{"compound": "In2AlAs3", "space_group": "P3m1", "method": "DFT-r2SCAN", "remark": "without LO-TO splitting", "highest zone-center phonon [cm-1]": 356}
{"compound": "WMoSe4", "system": "2D form, uniaxially strained by +1.6% along a shortest lattice vector", "method": "DFT-PBEsol", "remark": "without LO-TO splitting", "highest zone-center phonon [cm-1]": 341}
{"compound": "InGa2AlSb4", "space_group": "Pm, No. 6", "method": "PET-OMat-S (machine-learned potential)", "remark": "without LO-TO splitting", "highest zone-center phonon [cm-1]": 298}
{"compound": "NiSi2", "space_group": "Fm-3m", "method": "vdW-DF-cx", "remark": "without LO-TO splitting", "highest zone-center phonon [cm-1]": 332}
{"compound": "InGa3Al2N6", "space_group": "Cm, No. 8", "method": "PET-OMAD-S+D3(BJ) (machine-learned potential)", "remark": "without LO-TO splitting", "highest zone-center phonon [cm-1]": 731}
{"compound": "NaZn2Al2", "space_group": "I4/mmm, No. 139", "method": "DFT-PBEsol", "remark": "without LO-TO splitting", "highest zone-center phonon [cm-1]": 379}
{"compound": "Ga4AsP3", "space_group": "Amm2, No. 38", "method": "DFT-PBE", "remark": "without LO-TO splitting", "highest zone-center phonon [cm-1]": 343}
{"compound": "α-NaOH", "space_group": "Cmcm", "system": "-1.5% uniaxial strain along [010]", "method": "DFT-PBE", "remark": "without LO-TO splitting", "highest zone-center phonon [cm-1]": 3715}
{"compound": "AlSc2N3", "space_group": "P-3m1, No. 164", "method": "DFT (LDA)", "remark": "without LO-TO splitting", "highest zone-center phonon [cm-1]": 712}
{"compound": "Re2MoO9", "space_group": "Cmmm", "method": "PET-OMAD-S (machine-learned potential)", "remark": "without LO-TO splitting", "highest zone-center phonon [cm-1]": 854}
{"compound": "BiInBr6", "system": "2D form, +2.4% in-plane biaxial strain", "method": "DFT-PBEsol", "remark": "without LO-TO splitting", "highest zone-center phonon [cm-1]": 197}
{"compound": "PtCuAl3", "space_group": "P3m1, No. 156", "system": "(0001) plane strained biaxially by +2%", "method": "PET-OMAD-S (machine-learned potential)", "remark": "without LO-TO splitting", "highest zone-center phonon [cm-1]": 365}